Calculated properties

According to DFT-r2SCAN, Hf dissolved in ZrN [Fm-3m, #225] (rich limits from the elemental reference phases or the onset of spontaneous vacancy formation, neglecting secondary compound phases) (remark: this method missed its lab check) has a Q (V_Zr mechanism, equilibrium, Zr-rich, from the most stable site) of 6.69 eV and an equilibrium activation energy for diffusion by the Zr vacancy mechanism, relative to its most stable site (N-rich limit) of 4.47 eV.